Calculated properties

## Cu3P8S6Cl3 (Pnma)
r2SCAN results
per-atom electron population of the occupied Cu(3d) states: 9.7
occupied Cu 3d band center relative to the valence band maximum: -1.74 eV
per-atom electron population of the occupied P(3p) states: 3.2
per-atom electron population of the occupied S(3p) states: 4.3
per-atom electron population of the occupied Cl(3p) states: 5.6
occupied Cl 3p band center relative to the valence band maximum: -2.86 eV

## Ca2MnPd9 (P4/mmm)
r2SCAN results
per-atom electron population of the occupied Mn(3d) states: 5.4
occupied Mn 3d band centre relative to E_F: -2.97 eV
per-atom electron population of the occupied Pd(4d) states: 9.5
occupied Pd 4d band centre relative to E_F: -2.39 eV

## Cu2CdGeTeSe3 (Cm)
r2SCAN+rVV10 results
per-atom electron population of the occupied Cu(3d) states: 9.8
occupied Cu 3d band center relative to the valence band maximum: -2.13 eV
per-atom electron population of the occupied Cd(4d) states: 10
occupied Cd 4d band center relative to the valence band maximum: -9.08 eV
per-atom electron population of the occupied Ge(4s) states: 1.4
occupied Ge 4s band center relative to the valence band maximum: -10.02 eV

## Ta4Nb5Ru (P4/mmm)
r2SCAN results
per-atom electron population of the occupied Ta(5d) states: 3.9
occupied Ta 5d band centre relative to E_F: -1.72 eV
per-atom electron population of the occupied Nb(4d) states: 4.3
occupied Nb 4d band centre relative to E_F: -1.97 eV
per-atom electron population of the occupied Ru(4d) states: 7.3
occupied Ru 4d band centre relative to E_F: -2.97 eV